First-principles data

[hybrid DFT (HSE06)] complex of H with a Si dangling bond (three Si neighbors) in the vicinity of the Si(001)/HfSiO4 interface, depth 0.6 Å in the Si, lower (001) face against HfSiO4, interface 2 (remark: one site in one model; a lower structure may be missing; this method missed its lab check): binding energy (positive = bound) relative to interstitial H located 7.9 Å into the Si, with the Fermi level at the Si valence band maximum = 1.97 eV, H binding energy referenced to an interstitial site 7.9 Å inside the Si (Fermi level at the center of the Si bandgap, positive if favorable) = 2.62 eV, binding energy E_B in the n-type limit (E_F at the Si CBM, reference: H interstitial 7.9 Å into the Si, positive means bound) = 2.22 eV